When NaAg3C2O6 [#164] is calculated with HSE03, the calculated band gap is 2.1 eV. When the (100) surface of Pb5Se3Te2 [C2/m] (19.4 Å film) is calculated with MACE-MPA-0 (machine-learned potential), the surface energy is 0.3 J/m2. When a neutral vacancy on the barium sublattice in Ba2BiTaO6 [#6] (supercell of 30 atoms) is calculated with DFT (PBE), the mean outward shift of the defect site's first shell of neighbours is 0.253 Å and the largest shift of a host atom is 0.626 Å. We ran DFT (r2SCAN) on the (010) surface plane of ZrTiSi2 [#26] (t_film = 15.4 Å) and found that its work function is 3.8 eV. When the (010) surface plane of Ag3O4 (trisilver tetroxide) [#14] (t_film = 9.2 Å) is calculated with DFT (LDA) (remark: doubtful: it includes the strain energy of another functional's geometry), the surface energy is 1.3 J/m2. We ran DFT (PBEsol) on Pb substituting for Ga in a sheet of AlGaCl6 (1 in 4) and found that its substitution energy is 1.7 eV. When C substituting for N in rock-salt ZrN [Fm-3m] (1 in 16) is calculated with DFT (PBE), the density of states within about 0.4 eV of the Fermi level is 0.321 states/eV per atom. When a neutral vacancy on the oxygen sublattice (next to 2 Hf) in Hf3ZrO8 [#121] (supercell of 24 atoms) is calculated with PBE0, the calculated widest gap near the Fermi level is 3.192 eV and the calculated gap between filled and empty levels is 2.774 eV.